formula & system & method & remark & quadrupole coupling C_Q of ¹⁷O [MHz] & field-gradient asymmetry η \\
\hline
amorphous InGaZnO4 of low density (5.24 g/cm³) & O atom (neighbours Zn at 2.00 Å (which has 4 O), Zn at 2.02 Å (4 O), Zn at 2.08 Å (4 O), In at 2.15 Å (5 O); 2.62 Å from the defect) at interstitial H (charge -1; as H on metal; nearest metals Zn at 1.8 Å, In at 1.9 Å, Zn at 2.7 Å, Ga at 2.7 Å and In at 2.8 Å) & r2SCAN & such values missed their lab check; a learned potential made the glass; usually not the lowest form at this charge; includes a lasting rearrangement of the glass & -1.31 & 0.57 \\